{"compound": "hexagonal HfVNb2N4 (hafnium vanadium niobium nitride)", "space_group": "P-6m2", "method": "DFT-r2SCAN", "incompressibility [GPa]": 311}